{"formula": "CoSc2SnO6", "sg": "No. 146", "xc": "r²SCAN+U shifted to the HSE06 gap", "threshold energy for direct absorption of 1 per micrometer [eV]": 4.44, "calculated absorption threshold measured from the band-gap energy [eV]": 0.28, "threshold energy for direct absorption of 10 per micrometer [eV]": 5.34, "direct optical absorption coefficient α at λ = 589 nm [per μm]": 0.00, "theoretical maximum power conversion efficiency of a 0.5 μm thick solar cell from direct absorption [%]": 0.0}
{"formula": "Pb(SCN)2", "sg": "No. 15", "xc": "r²SCAN+rVV10 shifted to the HSE06 gap", "threshold energy for direct absorption of 1 per micrometer [eV]": 3.53, "calculated absorption threshold measured from the band-gap energy [eV]": 0.13, "threshold energy for direct absorption of 10 per micrometer [eV]": 3.77, "direct optical absorption coefficient α at λ = 589 nm [per μm]": 0.00, "theoretical maximum power conversion efficiency of a 0.5 μm thick solar cell from direct absorption [%]": 1.1}
{"formula": "Li3PtRh3O8", "sg": "R-3m", "xc": "r²SCAN shifted to the HSE06 gap", "threshold energy for direct absorption of 1 per micrometer [eV]": 3.31, "calculated absorption threshold measured from the band-gap energy [eV]": 0.02, "threshold energy for direct absorption of 10 per micrometer [eV]": 3.61, "direct optical absorption coefficient α at λ = 589 nm [per μm]": 0.00, "theoretical maximum power conversion efficiency of a 0.5 μm thick solar cell from direct absorption [%]": 2.1}
{"formula": "Rb2SiSe3", "sg": "C2/m", "xc": "r²SCAN+rVV10 shifted to the HSE06 gap", "threshold energy for direct absorption of 1 per micrometer [eV]": 3.52, "calculated absorption threshold measured from the band-gap energy [eV]": 0.59, "threshold energy for direct absorption of 10 per micrometer [eV]": 4.16, "direct optical absorption coefficient α at λ = 589 nm [per μm]": 0.00, "theoretical maximum power conversion efficiency of a 0.5 μm thick solar cell from direct absorption [%]": 1.1}
{"formula": "C6H6N10O10", "sg": "No. 14", "xc": "r²SCAN+rVV10 shifted to the HSE06 gap", "threshold energy for direct absorption of 1 per micrometer [eV]": 2.90, "calculated absorption threshold measured from the band-gap energy [eV]": 0.02, "threshold energy for direct absorption of 10 per micrometer [eV]": 2.97, "direct optical absorption coefficient α at λ = 589 nm [per μm]": 0.00, "theoretical maximum power conversion efficiency of a 0.5 μm thick solar cell from direct absorption [%]": 5.6}
{"formula": "LiPaN2", "sg": "No. 141", "xc": "r²SCAN shifted to the HSE06 gap", "threshold energy for direct absorption of 1 per micrometer [eV]": 3.03, "calculated absorption threshold measured from the band-gap energy [eV]": 0.10, "threshold energy for direct absorption of 10 per micrometer [eV]": 3.35, "direct optical absorption coefficient α at λ = 589 nm [per μm]": 0.00, "theoretical maximum power conversion efficiency of a 0.5 μm thick solar cell from direct absorption [%]": 4.3}
{"formula": "Ca10V6O25", "sg": "No. 147", "xc": "r²SCAN shifted to the HSE06 gap", "threshold energy for direct absorption of 1 per micrometer [eV]": 4.11, "calculated absorption threshold measured from the band-gap energy [eV]": 0.11, "threshold energy for direct absorption of 10 per micrometer [eV]": 5.54, "direct optical absorption coefficient α at λ = 589 nm [per μm]": 0.00, "theoretical maximum power conversion efficiency of a 0.5 μm thick solar cell from direct absorption [%]": 0.0}
{"formula": "CrF4", "sg": "No. 109", "xc": "r²SCAN+U shifted to the HSE06 gap", "threshold energy for direct absorption of 1 per micrometer [eV]": 4.90, "calculated absorption threshold measured from the band-gap energy [eV]": 1.63, "threshold energy for direct absorption of 10 per micrometer [eV]": 4.96, "direct optical absorption coefficient α at λ = 589 nm [per μm]": 0.00, "theoretical maximum power conversion efficiency of a 0.5 μm thick solar cell from direct absorption [%]": 0.3}
{"formula": "SrNbAsO6", "sg": "No. 149", "xc": "r²SCAN shifted to the HSE06 gap", "threshold energy for direct absorption of 1 per micrometer [eV]": 4.56, "calculated absorption threshold measured from the band-gap energy [eV]": 0.54, "threshold energy for direct absorption of 10 per micrometer [eV]": 5.11, "direct optical absorption coefficient α at λ = 589 nm [per μm]": 0.00, "theoretical maximum power conversion efficiency of a 0.5 μm thick solar cell from direct absorption [%]": 0.0}
{"formula": "C22H28CoN2O10", "sg": "No. 2", "xc": "r²SCAN+rVV10 shifted to the HSE06 gap", "threshold energy for direct absorption of 1 per micrometer [eV]": 3.22, "calculated absorption threshold measured from the band-gap energy [eV]": 0.04, "threshold energy for direct absorption of 10 per micrometer [eV]": 4.70, "direct optical absorption coefficient α at λ = 589 nm [per μm]": 0.00, "theoretical maximum power conversion efficiency of a 0.5 μm thick solar cell from direct absorption [%]": 1.7}
{"formula": "Sr4CaAu2O8", "sg": "I4/mmm", "xc": "r²SCAN shifted to the HSE06 gap", "threshold energy for direct absorption of 1 per micrometer [eV]": 3.71, "calculated absorption threshold measured from the band-gap energy [eV]": 0.88, "threshold energy for direct absorption of 10 per micrometer [eV]": 4.68, "direct optical absorption coefficient α at λ = 589 nm [per μm]": 0.00, "theoretical maximum power conversion efficiency of a 0.5 μm thick solar cell from direct absorption [%]": 0.8}
{"formula": "LiNbO3", "sg": "P21/c", "xc": "r²SCAN shifted to the HSE06 gap", "threshold energy for direct absorption of 1 per micrometer [eV]": 4.95, "calculated absorption threshold measured from the band-gap energy [eV]": 0.06, "threshold energy for direct absorption of 10 per micrometer [eV]": 5.12, "direct optical absorption coefficient α at λ = 589 nm [per μm]": 0.00, "theoretical maximum power conversion efficiency of a 0.5 μm thick solar cell from direct absorption [%]": 0.0}
{"formula": "delta-LiAlO2", "xc": "r²SCAN shifted to the HSE06 gap", "threshold energy for direct absorption of 1 per micrometer [eV]": 8.32, "calculated absorption threshold measured from the band-gap energy [eV]": 0.22, "threshold energy for direct absorption of 10 per micrometer [eV]": 8.76, "direct optical absorption coefficient α at λ = 589 nm [per μm]": 0.00, "theoretical maximum power conversion efficiency of a 0.5 μm thick solar cell from direct absorption [%]": 0.0}
{"formula": "Tl2PbI2Cl2", "sg": "No. 139", "xc": "r²SCAN+rVV10 shifted to the HSE06 gap", "threshold energy for direct absorption of 1 per micrometer [eV]": 2.99, "calculated absorption threshold measured from the band-gap energy [eV]": 0.01, "threshold energy for direct absorption of 10 per micrometer [eV]": 3.58, "direct optical absorption coefficient α at λ = 589 nm [per μm]": 0.00, "theoretical maximum power conversion efficiency of a 0.5 μm thick solar cell from direct absorption [%]": 4.7}
{"formula": "TlAgPb2Cl6", "sg": "No. 146", "xc": "r²SCAN+rVV10 shifted to the HSE06 gap", "threshold energy for direct absorption of 1 per micrometer [eV]": 4.22, "calculated absorption threshold measured from the band-gap energy [eV]": 0.15, "threshold energy for direct absorption of 10 per micrometer [eV]": 4.28, "direct optical absorption coefficient α at λ = 589 nm [per μm]": 0.00, "theoretical maximum power conversion efficiency of a 0.5 μm thick solar cell from direct absorption [%]": 0.0}
{"formula": "CsFeCl4", "sg": "No. 62", "xc": "r²SCAN+U+rVV10 shifted to the HSE06 gap", "threshold energy for direct absorption of 1 per micrometer [eV]": 3.80, "calculated absorption threshold measured from the band-gap energy [eV]": 0.09, "threshold energy for direct absorption of 10 per micrometer [eV]": 3.95, "direct optical absorption coefficient α at λ = 589 nm [per μm]": 0.00, "theoretical maximum power conversion efficiency of a 0.5 μm thick solar cell from direct absorption [%]": 0.3}